With TASK on r2SCAN geometries, we obtain for In-doped MgZnO2 (Pmc2₁), 6.25% In_Zn, 1.3×10²¹ cm⁻³ (ordered alloy, neutral dopants in a periodic supercell, undoped r2SCAN lattice parameters, without SOC) (remark: not checked against measurements) a theoretical band gap of the undoped host of 3.779 eV.
Calculations on heavily lead-doped In2O3 (Ia-3) with 6.25% indium-site substitution (1.9×10²¹ cm⁻³) (periodically repeated neutral dopants, site with 6 O neighbors and point symmetry 2, r2SCAN lattice constants of the pristine host, no SOC) with LAK on r2SCAN geometries (remark: not checked against measurements) yield a theoretical band gap of the undoped host of 1.915 eV.
With TASK on r2SCAN geometries, we obtain for P-4m2 GaAlAs2 with 6.8×10²⁰ Zn atoms/cm³ occupying 6.25% of the Ga positions (ordered alloy, neutral dopants in a periodic supercell, undoped r2SCAN lattice parameters, without SOC) (remark: not checked against measurements) a theoretical band gap of the undoped host of 1.996 eV.
Calculations on P-4m2 InAlP2 with 3.4×10²⁰ Be atoms/cm³ occupying 3.12% of the In positions (ordered alloy, neutral dopants in a periodic supercell, undoped r2SCAN lattice parameters, without SOC) with r2SCAN meta-GGA (remark: not checked against measurements) yield a theoretical band gap of the undoped host of 1.919 eV.